[r²SCAN] monoclinic K2Ge2SiO7 in P21, (10-1) surface plane: specific surface energy = 0.7 J/m²
[r²SCAN+rVV10] monoclinic Rb4Na3LiCa8I24 in Cm, (001) surface plane: specific surface energy = 0.1 J/m²
[r²SCAN+rVV10] LaInSeS2 in Pnma, (111) surface: specific surface energy = 0.7 J/m²
[r²SCAN] monoclinic MgBe2Zn2Po5 in C2, (12-3) surface plane: specific surface energy = 0.3 J/m²
[r²SCAN] orthorhombic TlInTaWO6 in Imma, (101) surface plane: specific surface energy = 0.7 J/m²
[r²SCAN] ScNi3Cu2 in P63mc, (0001) surface, no spin: specific surface energy = 1.9 J/m²
[r²SCAN] orthorhombic Zn6As3Br2Cl in I212121, (103) surface plane: specific surface energy = 0.3 J/m²
[r²SCAN+rVV10] orthorhombic WCoP in Pnma, (111) surface plane, non-spin-polarized: specific surface energy = 2.5 J/m²
[r²SCAN+U] pyrochlore Pt2In2O7, (111) surface plane (remark: may be polar): specific surface energy = 1.8 J/m²
[r²SCAN+rVV10] orthorhombic Li2ZnSe2 in Pmm2, (102) surface plane (remark: may be polar): specific surface energy = 0.6 J/m²
[r²SCAN] CoB in Pnma, (211) surface, no spin: specific surface energy = 2.8 J/m²
[r²SCAN] rhombohedral Y2RuIr3 in R-3m, (0001) surface plane: specific surface energy = 2.1 J/m²
[r²SCAN] tetragonal Y2VO4(PO4) in I-4m2, (100) surface plane: specific surface energy = 0.7 J/m²
[r²SCAN] sulvanite-type Cu3TaS4 in P-43m, (310) surface (remark: may be polar): specific surface energy = 0.7 J/m²
[r²SCAN] rhombohedral Mn9Pd10Ge8 in R3, (02-21) surface plane: specific surface energy = 1.3 J/m²
[r²SCAN+rVV10] wurtzite-derived zinc antimony nitride, (310) surface plane: specific surface energy = 1.8 J/m²